First-principles data

## theta-Al2O3 (space group C2/m), Mg on Al's site, on the Al site with 6 O neighbours at a mean 1.93 Å, net spin 2 μB at charge +1 and 1 μB at charge 0
HISS results
mass-weighted displacement ΔQ between charge states +1 and 0: 1.74 amu^½ Å
maximum displacement of any atom between the q = +1 and q = 0 geometries: 0.19 Å

## GaN, Ga-site vacancy complexed with an Al atom occupying a Ga lattice site, μ_tot(q = -1) = 2 μB, μ_tot(q = -2) = 1 μB
DD-r²SCAN results
mass-weighted displacement ΔQ between charge states -1 and -2: 1.63 amu^½ Å
maximum displacement of any atom between the q = -1 and q = -2 geometries: 0.10 Å